[r²SCAN] Zn₅Sc₄Sr (P4/mmm, tetragonal): average Bader volume of Sr = 20.2 Å3, average Bader volume of Sc = 12.6 Å3, average Bader volume of Zn = 26.2 Å3
[r²SCAN] IrMnSrSi₂ (I4̄m2, tetragonal): average Bader volume of Sr = 16.8 Å3, average Bader volume of Mn = 12.8 Å3, average Bader volume of Ir = 24.3 Å3, average Bader volume of Si = 17.5 Å3
[r²SCAN] Al₅Ir₄Mn (P4/mmm, tetragonal): average Bader volume of Mn = 16.2 Å3, average Bader volume of Ir = 23.0 Å3, average Bader volume of Al = 5.4 Å3
[r²SCAN] Al₂Ag₉Ba₃ (Immm, orthorhombic): average Bader volume of Ba = 29.0 Å3, average Bader volume of Ag = 25.3 Å3, average Bader volume of Al = 17.5 Å3
[r²SCAN] manganese ditelluride (Pnnm, orthorhombic): average Bader volume of Mn = 14.1 Å3, average Bader volume of Te = 35.7 Å3
[r²SCAN] RbLiTeO₃·2H₂O (P1, triclinic): average Bader volume of Rb = 28.0 Å3, average Bader volume of Li = 3.1 Å3, average Bader volume of H = 1.7 Å3, average Bader volume of Te = 23.4 Å3, average Bader volume of O = 19.1 Å3
[r²SCAN+rVV10] C₁₅H₁₉IN₂O₄S₂ (P1, triclinic): average Bader volume of C = 9.5 Å3, average Bader volume of H = 6.1 Å3, average Bader volume of O = 17.2 Å3, average Bader volume of N = 12.4 Å3, average Bader volume of S = 14.2 Å3, average Bader volume of I = 55.9 Å3
[r²SCAN] Sc2PtZn (P4/mmm): average Bader volume of Sc = 11.0 Å3, average Bader volume of Pt = 28.5 Å3, average Bader volume of Zn = 21.1 Å3
[r²SCAN] Ba₂BN₂F (Pnma, orthorhombic): average Bader volume of Ba = 25.7 Å3, average Bader volume of B = 3.9 Å3, average Bader volume of N = 22.8 Å3, average Bader volume of F = 16.3 Å3
[r²SCAN] Ti6MnGa2 (P-62m): average Bader volume of Ti = 12.9 Å3, average Bader volume of Mn = 21.8 Å3, average Bader volume of Ga = 23.4 Å3
[r²SCAN] Pd₃Fe (Imm2, orthorhombic): average Bader volume of Fe = 10.8 Å3, average Bader volume of Pd = 15.7 Å3
[r²SCAN] Ca3Tm2UN6 (C2/m): average Bader volume of Ca = 12.2 Å3, average Bader volume of Tm = 12.9 Å3, average Bader volume of U = 15.0 Å3, average Bader volume of N = 15.8 Å3